DFT results

* FrSb (P2₁2₁2₁, orthorhombic): r2SCAN+rVV10 avg. Bader charge (Fr) 0.70 e, avg. Bader charge (Sb) -0.70 e
* Ba2Pd4ZnSb3 (P-4m2): DFT (r2SCAN) avg. Bader charge (Ba) 1.29 e, avg. Bader charge (Pd) -0.63 e, avg. Bader charge (Zn) 0.28 e, avg. Bader charge (Sb) -0.11 e